Computed values

compound & space group & theory & remark & highest optical phonon frequency at Γ [cm-1] \\
\hline
Si3Sb4 & I-43d & PET-MAD-S 1.6 (machine-learned potential) & without LO-TO splitting & 349 \\
Ni3Au2Ag3Sn4 & P2/m & SevenNet-0 (machine-learned potential) & without LO-TO splitting & 185 \\